Calculated properties

Formula & Functional & Remark & Reaction barrier measured from the adsorbed reactant [eV] \\
\hline
decomposition of surface-bound CH₃ to surface-bound CH₂ and hydrogen adatom on Ru(10-11) & r2SCAN+rVV10//rev-vdW-DF2 & the same calculation in rev-vdW-DF2 missed its lab check & 0.43 \\
decomposition of surface-bound HCOO to surface-bound CO₂ and hydrogen adatom on Mo(321) & optB88-vdW//rev-vdW-DF2 & the same calculation in rev-vdW-DF2 missed its lab check & 0.89 \\